{"formula": "Q³ α-cristobalite SiO₂(101) surface (4.9 SiOH nm⁻²)", "case": "band of the O-H stretch of weakly hydrogen-bonded OH bonded to Ru and Si (one mode per cell) at the reacting site after the step O-Ru(EtCp)* + N2H4 → O-Ru(NHNH2)* + EtCpH (earlier: Ru(EtCp)(dmpd) binds at O-H and loses dmpd as Hdmpd; dmpd = 2,4-dimethylpentadienyl), 1.6 nm² surface cell", "xc": "DFT (PBEsol)", "remark": "the product may have lower forms", "mean bond distance of the stretching bonds [Å]": 0.992}